{"formula": "Cd3 Rh2 Ti3", "sg": "P4/mmm", "xc": "DFT (r2SCAN)", "bulk modulus K [GPa]": 109}